An O atom (bonded to 1 In and 2 Ga; 3.32 Å from the defect) at an O vacancy (charge +2; the missing O was bonded to 2 In and 1 Zn; nearest metals In at 1.9 Å, In at 2.3 Å, Zn at 2.4 Å, Ga at 3.4 Å and Ga at 3.5 Å) in a-InGaZnO4 was studied in HSE06 on r2SCAN geometries (remark: such values missed their lab check; a learned potential made the glass; includes a lasting rearrangement of the glass), where its oxygen-17 quadrupolar coupling C_Q equals 5.59 MHz.